DFT results

transition-state theory on ωB97M-V//r2SCAN+rVV10 predicts that the reaction Ru(dmbd)(CO)3 → Ru(dmbd)(CO)2* + CO (Ru(dmbd)(CO)3 = tricarbonyl(2,3-dimethylbutadiene)ruthenium) at a full inhibitor layer of butylphosphonic acid (bound by BuPO3H2 + OH* → PC4H10O3* + H2O; 3.4 per nm²) on amorphous SiO2 with 4.1 OH per nm² (1.45 nm² cell, gas at 10 Pa) (remark: not checked against measurements; from a constrained structure, not a true saddle; one patch of a glass that a learned potential made; the slab has a lower form; with estimated vibrations) has a log10 of the rate constant of the reaction from the adsorbed state in s⁻¹ (250 °C) of -34.3.